Calculated properties

When an O atom (bonded to 2 In and 1 Zn at 1.91 to 2.13 Å) in low-density amorphous InGaZnO$_{4}$ (5.24 g/cm³) (defect-free quenched configuration #8) is calculated with r²SCAN (remark: such values missed their lab check; a learned potential made the glass), the ¹⁷O NMR quadrupolar coupling parameter C_Q is 2.58 MHz and the η (EFG) is 0.12.